formula, space group, method, bulk modulus B0 [GPa]
trigonal vanadium(IV) telluride, No. 164, r2SCAN+D4, 33
trigonal ScBePS, No. 156, r2SCAN+rVV10, 95
Ba3P2F4, C2221, r2SCAN, 49
monoclinic Sr₄Ru₂TeO₁₂, No. 12, r2SCAN, 118